r2SCAN + T-matrix and Boltzmann transport run on 4H-SiC [P6₃mc], point defect Znᵢ, 4H polytype, +2 charge state, defect concentration 1×10²⁰ cm⁻³, free-carrier scattering neglected, directionally averaged (remark: this method missed its lab check on dopants that give free carriers; the defect's scattering is probably a little low) finished: kL (T = 300 K, boundary scattering length 20 nm) = 23.2 W/m-K, kL (T = 300 K, boundary scattering length 100 nm) = 46.7 W/m-K, kL (T = 300 K, boundary scattering length 1000 nm) = 80.9 W/m-K